Simulation summary

Calculations on Ga_{Sn} in Sr2SnO4 (strontium orthostannate) (Cmce) (substitution level 1/4) with r2SCAN+rVV10 yield a net spin moment of the cell of 1 μB and a largest spin moment on one atom of 0.216 μB.
Calculations on Zn_{Ta} in B-tantala (C2/c) (substitution level 1/12) with GGA-PBEsol (remark: doubtful: two programs disagree under PBEsol) yield a net spin moment of the cell of 2.997 μB.
With GGA-PBEsol, we obtain for Fe_{B} in cubic boron phosphide (substitution level 1/27) a net spin moment of the cell of 1 μB and a largest spin moment on one atom of 0.577 μB.
With rMS-RPBEl, we obtain for Ni_{N} in pyrite-type platinum pernitride (substitution level 1/16) a net spin moment of the cell of 1 μB and a largest spin moment on one atom of 0.538 μB.